Simulation summary

## bare TiN(100), surface Ti atom (bonded to 5 N, and to O of the adsorbate; level with the adsorbate-free surface's top heavy atom; one of 2 alike) beside intact adsorbed CO2, coverage 0.86 per nm²
RPBE ΔSCF on r2SCAN+rVV10 geometries results
remark: its lab check passed, but had no case like this
core-level Ti 2p3/2 binding-energy shift (relative to the substrate's own line): 0.26 eV

## clean (001) face of TiSi2 in the C54 structure, surface Ti atom (bonded to H and 8 Si, and to C of the adsorbate; level with the adsorbate-free surface's top heavy atom) beside intact adsorbed AlEt3, at a coverage of 0.64/nm²
RPBE ΔSCF on r2SCAN+rVV10 geometries results
remark: its lab check passed, but had no case like this; the thin slab distorts; the surface is metastable, as it has a lower form
core-level Ti 2p3/2 binding-energy shift (relative to the substrate's own line): 0.50 eV